Calculated properties

[PBE0-D3(BJ)] gaseous [La(nPr)3]2: dipole moment of the molecule, μ = 0.85 D, HOMO energy level = -5.15 eV, calculated ΔE_HOMO-LUMO = 4.76 eV, ZPE correction to the electronic energy = 1441.7 kJ/mol, S⦵(298 K) = 868 J/(mol K), harmonic IR peak position of the most intense band = 3036 cm⁻¹